First-principles data

When hexagonal ordered Mg₀.₆₂₅Zn₀.₃₇₅ (P6₃/mcm) is calculated with r2SCAN meta-GGA, the field gradient Vzz (Zn) is 2.06 ×10²¹ V/m², the field gradient's asymmetry (Zn) is 0.09, the quadrupole coupling size (Zn) is 6.08 MHz and the highest NQR line (Zn) is 1.82 MHz.
We ran r2SCAN meta-GGA on tetragonal ordered Sc₃In₀.₅Al₀.₅ (P4/mmm) and found that its field gradient Vzz (In) is 1.07 ×10²¹ V/m², its field gradient's asymmetry (In) is 0.00, its quadrupole coupling size (In) is 20.0 MHz, its highest NQR line (In) is 3.33 MHz, its field gradient Vzz (Al) is -0.22 ×10²¹ V/m² and its field gradient's asymmetry (Al) is 0.00.
When rhombohedral Rb₃Dy₃NpS₈ (R3̄m) is calculated with r2SCAN+rVV10, the field gradient Vzz (Rb) is -6.21 ×10²¹ V/m², the field gradient's asymmetry (Rb) is 0.47, the quadrupole coupling size (Rb) is 20.0 MHz and the highest NQR line (Rb) is 10.4 MHz.
We ran r2SCAN meta-GGA on orthorhombic CaYSi₄ (Immm) and found that its field gradient Vzz (Si) is 2.08 ×10²¹ V/m² and its field gradient's asymmetry (Si) is 0.80.
We ran r2SCAN+rVV10 on triclinic C₂₆H₁₄F₄I₂N₆ (P1̄) and found that its field gradient Vzz (I) is 130 ×10²¹ V/m², its field gradient's asymmetry (I) is 0.10, its quadrupole coupling size (I) is 2165 MHz and its highest NQR line (I) is 648 MHz.
When orthorhombic La₂FeN₃ (Immm) is calculated with r2SCAN meta-GGA, the field gradient Vzz (La) is -6.15 ×10²¹ V/m², the field gradient's asymmetry (La) is 0.11, the quadrupole coupling size (La) is 30.6 MHz, the highest NQR line (La) is 6.56 MHz, the field gradient Vzz (Fe) is -1.86 ×10²¹ V/m² and the field gradient's asymmetry (Fe) is 0.93.
When triclinic Au₆ZnGa (P1̄) is calculated with r2SCAN meta-GGA, the field gradient Vzz (Zn) is 5.48 ×10²¹ V/m², the field gradient's asymmetry (Zn) is 0.27, the quadrupole coupling size (Zn) is 16.2 MHz, the highest NQR line (Zn) is 4.79 MHz, the field gradient Vzz (Ga) is 9.21 ×10²¹ V/m² and the field gradient's asymmetry (Ga) is 0.11.
When rhombohedral Gd₅Fe₂B₆ (R3̄m) is calculated with r2SCAN meta-GGA, the field gradient Vzz (Fe) is 0.07 ×10²¹ V/m², the field gradient's asymmetry (Fe) is 0.00, the field gradient Vzz (B) is 0.39 ×10²¹ V/m², the field gradient's asymmetry (B) is 0.48, the quadrupole coupling size (B) is 0.386 MHz and the highest NQR line (B) is 0.200 MHz.
We ran r2SCAN meta-GGA on BaSrSn6 (R-3m) and found that its field gradient Vzz (Ba) is 2.55 ×10²¹ V/m², its field gradient's asymmetry (Ba) is 0.00, its quadrupole coupling size (Ba) is 14.6 MHz, its highest NQR line (Ba) is 7.29 MHz, its field gradient Vzz (Sr) is -0.93 ×10²¹ V/m² and its field gradient's asymmetry (Sr) is 0.00.
When orthorhombic K₂SrCdBiSb (Pmc2₁) is calculated with r2SCAN+rVV10, the field gradient Vzz (Sr) is 2.25 ×10²¹ V/m², the field gradient's asymmetry (Sr) is 0.13, the quadrupole coupling size (Sr) is 16.6 MHz, the highest NQR line (Sr) is 2.76 MHz, the field gradient Vzz (Cd) is 3.43 ×10²¹ V/m² and the field gradient's asymmetry (Cd) is 0.86.
We ran r2SCAN meta-GGA on orthorhombic HoPd₂Si (Pnma) and found that its field gradient Vzz (Pd) is -6.31 ×10²¹ V/m², its field gradient's asymmetry (Pd) is 0.63, its quadrupole coupling size (Pd) is 101 MHz, its highest NQR line (Pd) is 28.3 MHz, its field gradient Vzz (Si) is 1.90 ×10²¹ V/m² and its field gradient's asymmetry (Si) is 0.71.
We ran r2SCAN meta-GGA on orthorhombic Ta₂Ru₅As (Pbam) and found that its field gradient Vzz (Ta) is -9.79 ×10²¹ V/m², its field gradient's asymmetry (Ta) is 0.06, its quadrupole coupling size (Ta) is 750 MHz, its highest NQR line (Ta) is 161 MHz, its field gradient Vzz (As) is 10.7 ×10²¹ V/m² and its field gradient's asymmetry (As) is 0.57.